{"compound": "RuZrTiN3", "space_group": "P3m1, #156", "system": "substitutional S on the N site (next to 3 Ru and 3 Ti), 16.7% S", "method": "PBE", "average DOS within approximately ±0.4 eV of the Fermi level [states/eV per atom]": 0.350}
{"compound": "Co2GeSi", "space_group": "P21", "system": "(001) surface, 9.0 Å film", "method": "PBE", "work function Φ [eV]": 4.50}
{"compound": "Ti3Co3Ge2Si", "space_group": "P3, #143", "method": "r²SCAN", "average DOS within approximately ±0.4 eV of the Fermi level [states/eV per atom]": 0.666}
{"compound": "WMoGeSi3 (010)", "space_group": "Amm2, #38", "system": "6.8 Å film", "method": "r²SCAN", "work function Φ [eV]": 4.30}
{"compound": "TiHfCN", "space_group": "R3m, #160", "method": "AM05", "remark": "doubtful", "average DOS within approximately ±0.4 eV of the Fermi level [states/eV per atom]": 0.230}
{"compound": "Mg2ZnO3", "space_group": "I4/mmm, #139", "system": "substitutional N on the O site (next to 2 Mg and 4 Zn), under +0.75% of biaxial strain in the (001) plane, 6.67% N", "method": "PBEsol", "largest atomic spin magnetic moment [Bohr magnetons]": 0.271}
{"compound": "GeSiO4", "space_group": "P2_1/c, #14", "system": "substitutional Sb on the Si site, 25% Sb", "method": "AM05", "calculated max. energy gap near EF [eV]": 1.165, "calculated energy separation between the highest filled and lowest empty states [eV]": 0.000}
{"compound": "LiCuHf2Se5", "space_group": "Cmcm, #63", "system": "two-dimensional crystal, 1 layer", "method": "PBE+D3(BJ)", "formation enthalpy [eV per atom]": -1.02}
{"compound": "TiWC", "space_group": "P3m1, #156", "method": "PBE", "mean atomic volume [Å³ per atom]": 12.6}
{"compound": "PtNiGeSi", "space_group": "P2_1/m, #11", "method": "PBE", "separation of the closest pair of atoms [Å]": 2.277}
{"compound": "germanium monosulfide (11-20)", "space_group": "R3m, #160", "system": "11.3 Å film", "lab value": "bulk GeS (Pnma): band gap = 1.7 eV (approximate value)", "method": "HSEsol", "remark": "doubtful: the cells may differ in a second way, such as a distortion that only some of them made, so their differences needn't come from the stated change", "calculated band-gap energy [eV]": 1.15}
{"compound": "YTeF", "space_group": "P4/nmm", "system": "(100) surface, 10.1 Å film", "method": "LDA", "IP [eV]": 4.63}